First-principles data

The neutral Sc vacancy in ScAl2Si (I-4m2) (supercell of 36 atoms) was studied in r2SCAN, where its average outward displacement of the defect's nearest neighbors equals -0.100 Å and its largest atomic shift in the host crystal equals 0.387 Å.
Within PBEsol, the (010) MgIn2 surface (Cm) (8.4-Å-thick slab) (remark: doubtful) is found to have a N(E) within ~0.2 eV of E_F of 0.430 states/eV per atom.
Within r2SCAN, the (100) CaAgAsO4 surface (I-4) (11.1-Å-thick slab) is found to have a calculated E_g (direct) of 2.353 eV.
A neutral He interstitial in KInW2O8 (P-3m1) (36-atom cell, from the pure elements) was studied in r2SCAN, where its E_form equals 0.1 eV.
the (100) CsNaTe surface (P4/nmm) (10.5-Å-thick slab) was studied in r2SCAN+D4, where its EA equals 1.4 eV.
the (100) Cu5Al2Si surface (I4/mmm) (7.5-Å-thick slab) was studied in LDA (remark: doubtful: the cells may differ in a second way, such as a distortion that only some of them made, so their differences needn't come from the stated change), where its vacuum work function equals 4.6 eV.
Within r2SCAN, Ta substituting for V in WTiV2O8 (Cmmm) (1 in 4) is found to have a N(E) within ~0.4 eV of E_F of 0.268 states/eV per atom and a maximum spin magnetic moment on a single atom of 1.782 μB.
Within HSE06, the (001) Sc2InGa2N5 surface (C2/m) (9.9-Å-thick slab) is found to have a calculated E_g (direct) of 1.600 eV.
Within DD-RSH-CAM, the neutral O vacancy (3-fold site) in BaO8Cl2 (Fddd) (supercell of 44 atoms) is found to have a calculated largest gap near E_F of 9.925 eV and a calculated electronic gap between occupied and empty levels of 9.925 eV.
AgCo4MnTe5Se3 (Cm) was studied in MACE-MPA-0 (machine-learned potential), where its transverse sound velocity v_t of the polycrystalline aggregate equals 1.930 km/s and its Debye temperature derived from elastic moduli equals 232.0 K.
the (100) MnNiCu2 surface (I4/mmm) (5.3-Å-thick slab) was studied in PBEsol, where its N(E) within ~0.2 eV of E_F equals 0.758 states/eV per atom, its spin polarization near the Fermi level equals -25.49 % and its maximum spin magnetic moment on a single atom equals 3.906 μB.
Within WC, the (100) ordered Ga0.5Al0.5N surface (Pna2_1) (8.2-Å-thick slab) is found to have an EA of 3.5 eV.
The (001) surface of Ag2ZnF5 (Cmcm) (10.6 Å film) was studied in HSE06 (remark: doubtful: it includes the strain energy of another functional's geometry), where its surface energy σ equals 0.1 J/m².
BaBiAgSSe2 (Cmcm) was studied in PET-OMAD-S+D3(BJ) (machine-learned potential), where its arithmetic mean of the Voigt and Reuss shear moduli equals 26.68 GPa, its Young's modulus E in the Hill approximation equals 69.05 GPa, its maximum zone-centre phonon frequency ω_max of the modelled cell equals 245.9 cm^-1, its Poisson's ratio from the Hill-averaged bulk and shear moduli equals 0.294, its longitudinal sound speed in the polycrystalline material equals 3.545 km/s and its transverse sound velocity v_t of the polycrystalline aggregate equals 1.915 km/s.
Cu6Zn5Ge (P2/m) was studied in r2SCAN+rVV10, where its N(E) within ~0.4 eV of E_F equals 0.223 states/eV per atom.
A film, in (11-20) orientation, of TaMo2C (~8 Å thick, indexed on the ordered crystal's axes, outermost Mo replaced by Cr) was studied in HSE06, where its calculated E_g equals 0.0 eV.
the (100) Co3Ni surface (I4/mmm) (7.0-Å-thick slab) was studied in PBEsol+DMFT, where its largest long-lived d-shell local moment in the paramagnetic state equals 1.386 μB, its largest instantaneous d-shell moment m_inst equals 1.797 μB and its ratio of the quasiparticle effective mass to the band mass equals 3.407.
A neutral interstitial O atom in cubic caesium manganese chloride (30-atom supercell, referenced to the pure elements) was studied in r2SCAN, where its E_form equals 1.2 eV.
Within GW (G0W0 from r2SCAN), a vanadium substitutional on Ge in α-PbO2-type germanium(IV) oxide (1 of 8 replaced) (remark: doubtful) is found to have a calculated largest gap near E_F of 1.954 eV. In the lab, undoped GeO2 (rutile, P42/mnm) shows a band gap of 4.68 eV.
Within r2SCAN, Sn substituting for Ga in LiIrGa2 (Fm-3m) (1 in 16) is found to have a N(E) within ~0.4 eV of E_F of 0.394 states/eV per atom.
An Au substitutional on Rh (next to 12 Nb and 2 Rh) in Nb13Rh3 (Amm2) (1 of 6 replaced) was studied in r2SCAN, where its N(E) within ~0.4 eV of E_F equals 0.814 states/eV per atom.
the (010) IrCo5 surface (Cm) (6.4-Å-thick slab) was studied in HSE06, where its calculated E_g equals 0.0 eV.
CsRb3Cd2Sn2 (Pm) was studied in PET-MAD-S 1.6 (machine-learned potential), where its heat of formation equals -0.3 eV atom⁻¹.
The (110) surface of Ta2WMn (Fm-3m) (8.8 Å film) was studied in LDA, where its net spin moment equals 0.2 μB per atom.
Hf substituting for V (site 1 of 2) in Ta3NbV2C6 (P4mm) (1 in 8) was studied in r2SCAN+SOC (remark: doubtful: it includes the strain energy of another functional's geometry), where its substitution energy E_sub equals -1.3 eV.
the (010) RuCo2Ni2Al5 surface (Amm2) (4.0-Å-thick slab) was studied in PET-OMat-S (machine-learned potential), where its surface energy σ equals 2.0 J/m².
Nb2Ir2GaSb (I-42d) was studied in r2SCAN, where its average volume per atom equals 19 Å^3/atom.
the (110) Zr5NO2 surface (C2/c) (9.8-Å-thick slab) was studied in PBEsol, where its N(E) within ~0.2 eV of E_F equals 0.684 states/eV per atom.
Within PET-MAD-S 1.6 (machine-learned potential), MgZrZn2 (Fm-3m) is found to have an average volume per atom of 17 Å^3/atom.
Within TASK, Pt5NiGe3 (Amm2) is found to have a N(E) within ~0.2 eV of E_F of 0.243 states/eV per atom.
The neutral Au vacancy in CsRbAuP (Amm2) (supercell of 32 atoms) was studied in LDA (remark: doubtful: the moment doesn't fit the electron count, so bands are partly filled on this k-mesh), where its net spin magnetisation per cell equals 0.741 μB and its maximum spin magnetic moment on a single atom equals 0.098 μB.
Within PBEsol, the (100) surface of Au5Cu4Ga2 (C2/m) (12.8 Å film) is found to have a surface energy σ of 1.3 J/m².